Calculated properties

TASK predicts that Cd substituting for Y in Ga3YN4 (P-43m) (1 in 4) has a total magnetic moment per cell of 1 Bohr magnetons and a maximum site-projected spin moment of 0.082 Bohr magnetons. PET-MAD-S 1.6 (machine-learned potential) gives rhombohedral YLuSe₂F₂ (R3̄m) a formation energy of -3.17 eV/atom. DFT-PBEsol gives Al2Cu (Cmcm) a lattice constant a of 3.763 Å, a b-axis length of 11.66 Å, a unit-cell parameter c of 3.896 Å, a density ρ of 4.566 g/cm³, a mean NN distance of 2.666 Å and a smallest interatomic separation of 2.659 Å. As measured, Al2Cu (I4/mcm) has a density of 4.35 g/cm³. DFT-PBEsol predicts that a neutral In-on-Al antisite in Sc2AlInN4 (Pmm2) (under -1.6% of biaxial strain in the (001) plane (on the ordered crystal's own axes), 32-atom cell, from the pure elements) has an E_f of 2.78 eV. DFT (LDA) predicts that trigonal TiMoN (P3m1) has a density of states N(E) averaged over approximately EF ± 0.4 eV of 0.464 states/eV per atom. DFT-PBEsol gives a slab cut parallel to the (001) plane of MgHg₂ (about 14 Å thick (on the ordered crystal's own axes)) a density of states N(E) averaged over approximately EF ± 0.2 eV of 0.385 states/eV per atom. PET-MAD-S 1.6+D3(BJ) (machine-learned potential) predicts that hexagonal InGaSe₂ (P6₃mc) has a VRH shear modulus G of 17.03 GPa, an aggregate Young's modulus Y (VRH) of 43.02 GPa, a C11 of 80.58 GPa, a C12 of 23.75 GPa, a C13 of 11.05 GPa and a C33 of 39.88 GPa. AM05 predicts that monoclinic lutetium disilicate(110) surface (C2/m) (15.9 Å film) has a CBM depth below vacuum of 2.23 eV. PET-OMat-S (machine-learned potential) predicts that PtPdSn8 (C222) has a min. optical phonon freq. at Γ (imag. as negative) of 46.11 cm^-1. SevenNet-0 (machine-learned potential) predicts that a neutral native As interstitial in rock-salt scandium monoarsenide (32-atom cell, As-rich) has an E_f of 1.84 eV. DFT-PBEsol gives trigonal SrMn₂As₂(112̄0) surface (P3̄m1) (5.9 Å film) (remark: not the ground state) a density of states N(E) averaged over approximately EF ± 0.2 eV of 0.596 states/eV per atom, a spin polarization near the Fermi level of 26.41 % and a maximum site-projected spin moment of 2.696 Bohr magnetons. revPBE gives trigonal CoCu₂ (P3̄m1) a density of states N(E) averaged over approximately EF ± 0.2 eV of 0.770 states/eV per atom, an average electron speed at the Fermi level of 4.075 10⁵ m/s, a spin polarization near the Fermi level of -59.00 % and a maximum site-projected spin moment of 1.665 Bohr magnetons. DFT-PBEsol predicts that a neutral Hf vacancy (site 2 of 2) in Hf3ZrO8 (I-42m) (24-atom cell) has a mean radial displacement of the defect's first coordination shell (positive outward) of 0.280 Å and a maximum change in position of a host atom of 0.376 Å. DFT-PBEsol gives pyrite-type CdSe₂ a calculated minimum direct band gap of 0.622 eV. PW91 gives orthorhombic Pb₅S₃Se₂(010) surface (Immm) (6.1 Å film) an ionization potential of 4.47 eV. PW91 predicts that monoclinic BaPSe₃(010) surface (P2₁/c) (12.2 Å film) (remark: doubtful: it includes the strain energy of another functional's geometry) has a surface energy of 0.39 J/m^2. rev-vdW-DF2 predicts that a slab cut parallel to the (010) plane of hafnium zirconate (about 10 Å thick (on the ordered crystal's own axes), with Se for the outermost O) has a CBM depth below vacuum of 4.76 eV. HSE06@PBE gives indium monophosphide a calculated E_gap of 1.33 eV. As measured, InP (F-43m) has a band gap of 1.35 eV (sphalerite, at Γ). DFT (LDA) predicts that the (11-20) surface of Al2CS (P3m1) (5.2 Å film) has a calculated E_gap of 0.76 eV. DFT-PBEsol gives a slab cut parallel to the (001) plane of thorium nitride (about 13 Å thick, with Y for the outermost Th) a mean NN distance of 2.360 Å, a thickness excluding van der Waals radii of 9.920 Å and a nearest-neighbor distance between a substituted site and the rest of the film of 2.261 Å. DFT-PBE gives a neutral missing Ge atom in hexagonal Ti₅Ge₃ (P6₃/mcm) (32-atom cell) a density of states N(E) averaged over approximately EF ± 0.4 eV of 0.843 states/eV per atom. PBE+D3(BJ) predicts that Ta2PdSe6 (C2/m) has a mean atomic volume of 21.3 Å3/atom. DFT-PBEsol gives rhombohedral CuTiO₂(112̄0) surface (R3̄m) (5.8 Å film) a work function of 3.35 eV. DFT-r2SCAN gives hexagonal close-packed titanium(0001) surface (9.2 Å film) a surface energy of 2.19 J/m^2. Experiment gives Ti (P63/mmc) a mean surface energy of 1.7 J/m².